Calculated properties

Compound  Symmetry  System  Functional  Remark  Result
1:2 ordered perovskite Ba3MgNb2O9  -  (10-10)-oriented surface, terminated by a half-occupied layer of BaMgO, with 2 O beneath  r²SCAN  -  averaged surface energy E_surf 1.21 J/m^2; E_SS − E_V (filled surface states) 0.11 eV; half the trace of the mean surface stress tensor (tensile positive) -0.2 N/m
La2(HPO3)3·H2O  C2/c  (001) surface, ending in H over O, from the bulk band edges  r²SCAN  -  IP 7.45 eV
rhombohedral Ca3O5Si  R3m  neutral Va_{Si} center, 3a position, fractional coordinates 0, 0, 0.44, silicon-rich environment  r²SCAN  Another defect let the crystal relax to a form that is 6 meV per atom lower, so the crystal is unstable at 0 K, and these numbers are for the undistorted form  ΔM_net 0.0 μ_B
Mg3ZnO4  P-43m  interstitial H  r2SCAN with HSE06 band edges  -  unpaired electron count at charge +1 0.00; unpaired electron count at charge 0 1; unpaired electron count at charge -1 0.00